Calculated properties

gaseous YI, name: yttrium monoiodide
functional: G0W0@ωB97X-D3(BJ)//ωB97X-D3(BJ)
remark: not checked against measurements
negative of the energy of occupied level 1 relative to vacuum, counted from the highest, degenerate levels grouped: 6.4 eV
negative of the energy of occupied level 2 relative to vacuum, counted from the highest, degenerate levels grouped: 9.9 eV
negative of the energy of occupied level 3 relative to vacuum, counted from the highest, degenerate levels grouped: 10.6 eV
negative of the energy of occupied level 4 relative to vacuum, counted from the highest, degenerate levels grouped: 20.4 eV
negative of the energy of occupied level 5 relative to vacuum, counted from the highest, degenerate levels grouped: 34.0 eV

C at the coincidence interface of W(001) with TiN(001), one solute atom per 0.80 nm², matched at 8:9 surface cells, rotated by 45°, TiN strained by -0.2% and -0.2%
functional: DFT-r2SCAN
remark: not checked against measurements; an idealized interface, with no sites tried inside the TiN
interstitial-solute segregation energy to the W fracture surface from bulk tungsten (negative for favorable segregation): -3.86 eV